First-principles data

Formula; Space group; System; Functional; Remark; Result; observed
CsRbNiH6; P3m1; -; r2SCAN+rVV10; -; "NN Ni–H separation 1.50 Å; NN Rb–H separation 2.89 Å; NN Cs–H separation 2.98 Å"; -
PtCuAgAu; P4mm, No. 99; -; DFT-r2SCAN; -; "plasma frequency 6.84 eV; rms Fermi velocity ⟨v_F²⟩^(1/2) 9.34 ×10⁵ m/s; resistivity–mean free path product (ρλ) 10.0 ×10⁻¹⁶ Ω m²; minimum unscreened plasma frequency 6.05 eV; largest principal plasma frequency 7.21 eV; ρλ along the most favorable axis 8.69 ×10⁻¹⁶ Ω m²"; -
Y2CuGa; P2_1/m, No. 11; -; DFT-r2SCAN; -; formation energy per atom -0.5 eV per atom; -
Fe2As3Se; Pm, No. 6; -; DFT-r2SCAN; -; "plasma frequency 2.11 eV; rms Fermi velocity ⟨v_F²⟩^(1/2) 3.74 ×10⁵ m/s; resistivity–mean free path product (ρλ) 43.8 ×10⁻¹⁶ Ω m²; minimum unscreened plasma frequency 1.14 eV; largest principal plasma frequency 3.17 eV; ρλ along the most favorable axis 19.7 ×10⁻¹⁶ Ω m²"; -
CaMgSn; P4/nmm; -; DFT-r2SCAN; -; "average Bader volume per Ca atom 16.6 Å³; average Bader volume per Mg atom 8.0 Å³; average Bader volume per Sn atom 57.9 Å³"; -
Li4SnS4; Pnma; -; DFT-r2SCAN; -; "elastic shear modulus 16.3 GPa; modulus of elasticity 42.1 GPa; Poisson ratio 0.29; density 2.56 g/cm³; bulk modulus B 33.3 GPa; universal anisotropy index A^U 0.14"; density = 2.6 g/cm³ (orthorhombic, 100 K, X-ray density)
Na5Os3O12; P31m, No. 157; -; DFT-HSE06; -; theoretical energy gap for one spin direction 1.99 eV; -
La5YP6; C2/m, No. 12; -; r2SCAN+rVV10; -; "plasma frequency 0.43 eV; rms Fermi velocity ⟨v_F²⟩^(1/2) 2.94 ×10⁵ m/s; resistivity–mean free path product (ρλ) 853 ×10⁻¹⁶ Ω m²; minimum unscreened plasma frequency 0.43 eV; largest principal plasma frequency 0.44 eV; ρλ along the most favorable axis 839 ×10⁻¹⁶ Ω m²"; -
Ti2GaAl6; C2/m, No. 12; -; DFT-r2SCAN; -; mean ε2 over 800–2500 nm (interband only, no Drude term) 46; -
AuSCl; P-1, No. 2; -; r2SCAN+rVV10; -; "EFG tensor eigenvalue V_zz for S 17.6 ×10²¹ V/m²; asymmetry parameter η of the S EFG tensor 0.82; abs(C_Q) for S 29.5 MHz; frequency of the uppermost S NQR line 16.3 MHz; EFG tensor eigenvalue V_zz for Cl 27.8 ×10²¹ V/m²; asymmetry parameter η of the Cl EFG tensor 0.02"; -
BOS; P1, No. 1; -; DFT-HSE06; -; theoretical bandgap energy 2.2 eV; -
Y2Rh5B2Sb; P4/mbm; 121Sb Mössbauer spectrum; DFT-r2SCAN; -; "Sb Mössbauer shift δ (w.r.t. InSb) 2.00 mm/s; e²qQ for Sb -4.52 mm/s; EFG tensor eigenvalue V_zz for Sb 10.3 ×10²¹ V/m²; asymmetry parameter η of the Sb EFG tensor 0.00"; -
Cs2BeTe2; Ibam, No. 72; -; r2SCAN+rVV10; -; volume per atom 39 Å^3/atom; -
Ba6PN2F3; C2/m; -; r2SCAN+rVV10; -; "average Ba Bader charge 1.37 e; average P Bader charge -1.83 e; average N Bader charge -1.84 e; average F Bader charge -0.90 e"; -
LaSCl; P21/c; -; r2SCAN+rVV10; -; "abs(C_Q) for S 0.993 MHz; frequency of the uppermost S NQR line 0.503 MHz; EFG tensor eigenvalue V_zz for Cl -3.85 ×10²¹ V/m²; asymmetry parameter η of the Cl EFG tensor 0.86; abs(C_Q) for Cl 7.61 MHz; frequency of the uppermost Cl NQR line 4.25 MHz"; -
La12Rh6Sn; Im-3, No. 204; -; DFT-r2SCAN; -; "reflectivity (450 nm) 50 %; reflectivity (550 nm) 50 %; reflectivity (633 nm) 55 %; reflectivity (650 nm) 56 %"; -
Li8CeS6; R-3, No. 148; -; DFT-r2SCAN; -; "energy above the convex hull 9 meV atom⁻¹; cohesive energy E_c 3.90 eV per atom; density 2.46 g/cm³"; -
Ba2Ni; C2/m, No. 12; -; r2SCAN+rVV10; -; max. atomic-sphere spin moment m_s 0.37 μB; -
SrRhBi; P2_1/c, No. 14; -; r2SCAN+rVV10; -; formation energy per atom -0.6 eV per atom; -
NaCaHCl2; P4/nmm, No. 129; -; r2SCAN with spin–orbit coupling; -; "spin-orbit-induced spin splitting in the valence band 0.00 meV; valence-band spin-splitting coefficient α 0.00 eV Å; conduction band spin-splitting energy 0.00 meV; linear spin-splitting coefficient of the conduction band 0.00 eV Å"; -
Rh2ZnSn4; R-3m, No. 166; -; DFT-r2SCAN; -; resistivity–mean free path product along the worst axis 31.6 ×10⁻¹⁶ Ω m²; -
Fr5AmO6; C2/m, No. 12; -; DFT-r2SCAN; -; "Am 6d electron count per atom (filled states) 1.7; normalized first moment of the occupied Am 6d projected density of states about the VBM -3.39 eV; Am 5f electron count per atom (filled states) 5.7; normalized first moment of the occupied Am 5f projected density of states about the VBM -2.25 eV; O 2p electron count per atom (filled states) 4.8; normalized first moment of the occupied O 2p projected density of states about the VBM -2.20 eV"; -
ScMoAl; Amm2, No. 38; -; DFT-r2SCAN; -; "reflectivity (450 nm) 57 %; reflectivity (550 nm) 58 %; reflectivity (633 nm) 58 %; reflectivity (650 nm) 59 %"; -
BaPdAgSn2; I-4m2; -; DFT-r2SCAN; -; "Ba 5p electron count per atom (filled states) 6.0; occupied Ba 5p band center relative to the Fermi level -13.56 eV; Pd 4d electron count per atom (filled states) 9.4; occupied Pd 4d band center relative to the Fermi level -2.78 eV; Ag 4d electron count per atom (filled states) 9.8; occupied Ag 4d band center relative to the Fermi level -5.15 eV"; -
BaAg6Sb2; P4/mmm; -; DFT-r2SCAN; -; formation energy per atom -0.3 eV per atom; -
RbCu2SnCl8; P-1, No. 2; -; r2SCAN+rVV10; -; conduction-band effective mass 13.00 mₑ; -
Rb2K5Au5O2; Immm, No. 71; -; DFT-r2SCAN; -; volume per atom 29 Å^3/atom; -
TaMnCoRu; F-43m, No. 216; -; r2SCAN with spin–orbit coupling; -; μ₀M_spin 1.04 T; -
La2GaAl2Ge; P-6m2, No. 187; -; DFT-r2SCAN; metallic, and in good metals electrons carry most of the heat; "K/G 1.31; longitudinal speed of sound 5.19 km s⁻¹; transverse sound velocity 3.19 km s⁻¹; Debye velocity 3.52 km s⁻¹; Debye temperature T_D 363 K; minimal lattice thermal conductivity (k_min) 0.77 W/mK"; -
Sc2Rh5InGe2; P4/mbm; -; DFT-r2SCAN; -; mean ε2 over 800–2500 nm (interband only, no Drude term) 35; -
NaRuF6; R-3, No. 148; -; DFT-r2SCAN; -; "average Bader volume per Na atom 8.3 Å³; average Bader volume per Ru atom 9.3 Å³; average Bader volume per F atom 16.2 Å³"; -
CoRh2; Cm, No. 8; -; DFT-r2SCAN; -; "magnetization 0.98 T; spin polarisation P(E_F) -8 %"; -